DFT results

[r2SCAN+rVV10] amorphous 50MgO–50ZrO₂ (mol%) (remark: a learned potential made the glass): isochoric specific heat capacity from harmonic phonons at 500 K = 0.681 J/(g K), isochoric specific heat capacity from harmonic phonons at 600 K = 0.704 J/(g K)
[r2SCAN+rVV10] amorphous 95.8TiO₂–4.2Nb₂O₅ (mol%) (remark: a learned potential made the glass): ρ = 4.037 g/cm3, modulus of elasticity in tension = 112.448 GPa, average cation coordination = 5.641, mean bond length = 1.941 angstrom, ΔE_form = -3.245 eV/atom
[r2SCAN+rVV10] a-Hf₀.₇₃Al₀.₂₇O₁.₄₂₇N₀.₂₉₂ (remark: a learned potential made the glass): glass-limit thermal conductivity at 300 K from Cahill's formula = 0.99 W m⁻¹ K⁻¹, Cahill minimum lattice thermal conductivity κ_min at high temperature = 1.1 W m⁻¹ K⁻¹, vL = 5.11 km s⁻¹, shear wave velocity = 2.67 km s⁻¹
[r2SCAN] a-Si₀.₆₃Ta₀.₃₇O₁.₈₁₄N₀.₂₄₇ (remark: a learned potential made the glass): theoretical band gap including tail states = 2.993 eV
[r2SCAN+rVV10] a-Si₃₆Ge₁₄S₅₀ (remark: a learned potential made the glass): ρ = 2.39 g/cm3
[HSE06] a-Si₄₂.₈₆N₅₇.₁₄, Fe replacing Si, arithmetic mean over sites (remark: this method failed its lab check in oxides; a learned potential made the glass; only 2 of 6 sites gave a value): effective correlation energy U_eff at q = -1 = 1.75 eV, effective correlation energy U_eff at q = -2 = 1.04 eV
[r2SCAN with HSE06's shift] amorphous 58SiO₂–30GeO₂–12ZrO₂ (mol%) (remark: a learned potential made the glass): theoretical Tauc gap = 6.065 eV, n (λ = 633 nm) = 1.575
[r2SCAN+rVV10] amorphous 85.1TiO₂–6.4Nb₂O₅–8.5PbO (mol%) (remark: a learned potential made the glass; this method failed its lab check; its conductivities tend to be low): thermal conductivity (Allen-Feldman, 300 K) = 1.02 W m⁻¹ K⁻¹, Dth at 300 K = 0.403 mm²/s
[r2SCAN] amorphous La44W30Nb26 oxide (remark: a learned potential made the glass): static relative permittivity = 17.234
[r2SCAN+rVV10] amorphous Si87Al13 oxynitride with 43% N (remark: a learned potential made the glass): glass-limit thermal conductivity at 300 K from Cahill's formula = 1.4 W m⁻¹ K⁻¹, Cahill minimum lattice thermal conductivity κ_min at high temperature = 1.8 W m⁻¹ K⁻¹, vL = 8.04 km s⁻¹, shear wave velocity = 4.65 km s⁻¹
[r2SCAN] amorphous Si76Al8B8Mg8 oxide (remark: a learned potential made the glass): static relative permittivity = 4.134
[r2SCAN+rVV10] amorphous 66.3SnO₂–14.1Ga₂O₃–8.6In₂O₃–11ZnO (mol%) (remark: a learned potential made the glass; this method failed its lab check; its conductivities tend to be low): thermal conductivity (Allen-Feldman, 300 K) = 0.842 W m⁻¹ K⁻¹, Dth at 300 K = 0.332 mm²/s
[r2SCAN+rVV10] amorphous Si77Y18B5 oxynitride with 43% N (remark: a learned potential made the glass): isochoric specific heat capacity from harmonic phonons at 500 K = 0.818 J/(g K), isochoric specific heat capacity from harmonic phonons at 600 K = 0.871 J/(g K)
[r2SCAN+rVV10] amorphous 83TiO₂–17Bi₂O₃ (mol%) (remark: a learned potential made the glass): isochoric specific heat capacity from harmonic phonons at 500 K = 0.513 J/(g K), isochoric specific heat capacity from harmonic phonons at 600 K = 0.530 J/(g K)
[r2SCAN+rVV10] amorphous 24.8Nb₂O₅–17Ta₂O₅–22.7TiO₂–35.5TeO₂ (mol%) (remark: a learned potential made the glass; this method failed its lab check; its conductivities tend to be low): thermal conductivity at 100 K from Allen-Feldman theory = 0.338 W m⁻¹ K⁻¹, thermal conductivity at 150 K from Allen-Feldman theory = 0.461 W m⁻¹ K⁻¹, thermal conductivity at 200 K from Allen-Feldman theory = 0.550 W m⁻¹ K⁻¹, thermal conductivity at 250 K from Allen-Feldman theory = 0.615 W m⁻¹ K⁻¹, thermal conductivity at 400 K from Allen-Feldman theory = 0.725 W m⁻¹ K⁻¹, thermal conductivity at 500 K from Allen-Feldman theory = 0.761 W m⁻¹ K⁻¹
[r2SCAN] a-Ge₁₅Se₆₅Te₂₀ (remark: a learned potential made the glass): static relative permittivity = 13.453
[HSE06] amorphous InGaZnO4, Zn vacancy (remark: this method missed its lab check; a learned potential made the glass; often inside a band): standard deviation over sites of the vertical charge transition level above the VBM, charge -1 to -2 = 0.24 eV
[r2SCAN+rVV10] amorphous 66.7HfO₂–9.3Ta₂O₅–18.6ZrO₂–5.5PbO (mol%) (remark: a learned potential made the glass; this method failed its lab check; its conductivities tend to be low): thermal conductivity (Allen-Feldman, 300 K) = 0.774 W m⁻¹ K⁻¹, Dth at 300 K = 0.317 mm²/s
[r2SCAN+rVV10] amorphous Si62B28Al10 oxynitride with 62% N (remark: a learned potential made the glass): vL = 8.89 km s⁻¹, shear wave velocity = 5.07 km s⁻¹
[HSE06] a-Si₄₀N₄₀O₂₀, Si-on-N antisite, arithmetic mean over sites (remark: this method missed its lab check in oxides; a learned potential made the glass): vertical charge transition level above the VBM, charge 0 to -1 = 3.17 eV, vertical trap depth below the conduction band edge for q = 0 → -1 = 1.52 eV, vertical charge transition level above the VBM, charge -1 to 0 = 1.27 eV, vertical trap depth below the conduction band edge for q = -1 → 0 = 3.52 eV
[r2SCAN with HSE06's shift] a-Sb₂₂Te₆₅Se₁₃ (remark: a learned potential made the glass): n (λ = 1550 nm) = 4.769
[r2SCAN with HSE06's shift] a-Si₉Se₉₁ (remark: a learned potential made the glass): n (λ = 1550 nm) = 2.553
[r2SCAN] amorphous Fe₆₄Hf₁₉B₁₇ alloy (remark: a learned potential made the glass): ρ = 9.54 g/cm3
[r2SCAN with HSE06's shift] a-Ge₃₇Te₃₉Se₂₄ (remark: a learned potential made the glass): n (λ = 1550 nm) = 3.707